{"compound": "ZrSiO4", "space_group": "I41/amd", "system": "vacancy of O next to a vacancy of Si, charge -3, spin 1/2, about Cs symmetry", "method": "r2SCAN on HSE06 geometries", "net unpaired spin on all oxygen atoms combined [electrons]": 0.28, "net unpaired spin on all silicon atoms combined [electrons]": 0.01, "net unpaired spin on all zirconium atoms combined [electrons]": 0.71}